Computed values

With DFT-r2SCAN, we obtain for cubic Hf1 Zn2 Zr1 (space group Fm-3m, #225) an imaginary part of the dielectric constant due to interband transitions at 0.5 eV of 47, an imaginary part of the dielectric constant due to interband transitions at 0.75 eV of 41, an imaginary part of the dielectric constant due to interband transitions at 1 eV of 29, an imaginary part of the dielectric constant due to interband transitions at 1.25 eV of 24, an imaginary part of the dielectric constant due to interband transitions at 1.5 eV of 26 and an imaginary part of the dielectric constant due to interband transitions at 2 eV of 28. With DFT-r2SCAN, we obtain for ThCr2Si2-type LaCo2Si2 (space group I4/mmm) (remark: metallic, and in good metals electrons carry most of the heat) an electronic thermal conductivity LσT at 300 K (Wiedemann–Franz) of 39 W/(m K), a K/G of 1.46, a longitudinal speed of sound of 5.71 km/s, a vt of 3.42 km/s, an average speed of sound of 3.78 km/s, a Debye characteristic temperature of 445 K and a κ_min of 1.1 W/(m K).